Formula & Symmetry & System & Theory & Remark & Substitution energy [eV] \\
\hline
In2Ga6P7As & R3m & Sn substituting for Ga (site 5 of 6), 1 in 18 & TM & doubtful: it includes the strain energy of another functional's geometry & 1.5 \\
α-P3N5 & C2/c & As substituting for N (site 2 of 3), 1 in 20 & HSE06 & - & 4.0 \\
SrCaZnAs2 & No. 36 & substitutional antimony on the arsenic site (6-fold site), 1 out of 12 & HSE06 & - & 0.5 \\
In5AlAs2Sb4 & No. 6 & substitutional tin on the indium site (site 1 of 5), 1 out of 10 & r²SCAN & doubtful & 1.0 \\
orthorhombic copper germanium selenide & - & substitutional cadmium on the germanium site, 1 out of 5 & BEEF-vdW & doubtful: it includes the strain energy of another functional's geometry & -0.3 \\
stannite Cu2HgSiTe4 & I-42m & Cl substituting for Te, 1 in 16 & r²SCAN & - & 0.3 \\
ZnAl & P4/mmm & Mg substituting for Zn, 1 in 16 & PBEsol & - & 0.0 \\
Ga5Al3N5P3 & No. 156 & substitutional indium on the gallium site (site 4 of 5), 1 out of 15 & r²SCAN & - & 1.8 \\
FeCo2 & P-3m1 & Ru substituting for Fe, 1 in 12 & HSE06 & doubtful: the run may have ended in a false, metastable or unconverged electronic or spin state & 0.2 \\
Bi2S3O12 & C2/c & Se substituting for S (site 1 of 2), 1 in 6 & r²SCAN & - & 3.4 \\
TiAuIn2 & P4/mmm & Pb substituting for In, 1 in 16 & SOGGA & doubtful: it includes the strain energy of another functional's geometry & 0.7 \\
delafossite silver aluminate & No. 166 & substitutional cobalt on the silver site, 1 out of 7 & PBEsol & - & 0.9 \\
LaRhSn5 & No. 123 & substitutional antimony on the tin site (11-fold site), 1 out of 20 & optPBE-vdW & doubtful: it includes the strain energy of another functional's geometry & 0.2 \\
15R-zinc sulfide & No. 160 & substitutional silver on the zinc site (site 4 of 5), 1 out of 15 & PBEsol & - & 2.3 \\
MgHg2Zn3Te6 & No. 156 & substitutional aluminum on the mercury site (site 2 of 2), 1 out of 8 & PET-OMAD-S (machine-learned potential) & - & -0.5 \\
TaNb3Mo & No. 2 & substitutional bismuth on the tantalum site, 1 out of 6 & PBEsol & - & 0.8 \\
L12 MnPt3 & - & substitutional bismuth on the manganese site, 1 out of 8 & HSE06 & doubtful: it includes the strain energy of another functional's geometry & 1.6 \\
In3Ga5Se5S3 & No. 156 & substitutional phosphorus on the selenium site (site 5 of 5), 1 out of 15 & rVV10 & - & 1.7 \\
Zr5Te4 & I4/m & Ru substituting for Zr (12-fold site), 1 in 15 & HSE06 & - & 1.0 \\
Hf3Pd4Ge2Si2 & No. 12 & substitutional zirconium on the hafnium site (13-fold site), 1 out of 9 & HSE06 & - & -0.3 \\
Cd2Hg2S3Te & No. 6 & substitutional gallium on the mercury site (next to 3 S and 1 Te), 1 out of 8 & MACE-MPA-0 (machine-learned potential) & - & -0.6 \\
manganese diboride & No. 191 & substitutional aluminum on the boron site, 1 out of 16 & HSE06 & doubtful: it includes the strain energy of another functional's geometry & 4.3 \\
La2Zr2O7 & Fd-3m & Gd substituting for La, 1 in 8 & PET-OMat-S (machine-learned potential) & - & 0.3 \\
Hf3Zr3C2N4 & P3m1 & P substituting for C (next to 6 Zr), 1 in 6 & PBEsol & - & 1.0 \\